* GaNbC2 (P63mc): PBEsol lowest optical phonon at the zone centre (negative if imaginary) 81.09 cm⁻¹
* monoclinic Ga2Al2SiO8 (Cm), biaxial ε_∥ = -0.75%, (001) plane: LDA mean electron effective mass 0.38 electron masses
* cubic Cs2FBr (Fm-3m): SevenNet-l3i5 (machine-learned potential) formation energy -2.1 eV per atom
* monoclinic Hg4Cr2As3I3 (Pm), spin polarisation off: PBE density of states within about 0.4 eV of the Fermi level 0.903 states/eV per atom